Simulation summary

Calculations on an interstitial Ag atom (Ag_i) in tungstenite (tungsten disulfide) (P63/mmc, no. 194) with r2SCAN+rVV10 yield a net atomic charge of Ag from Bader analysis, defect charge state +1 of 0.58 e and a net atomic charge of Ag from Bader analysis, defect charge state 0 of 0.50 e. With DFT (r2SCAN), we obtain for an interstitial Ag atom (Ag_i) in B-tantalum pentoxide (C2/c, no. 15) (remark: this charge state isn't settled) a net atomic charge of Ag from Bader analysis, defect charge state +3 of 1.21 e.